Computed values

Y2ScAlO6 [No. 123], at 10 GPa by GGA-PBEsol -> electron effective mass 0.46 electron masses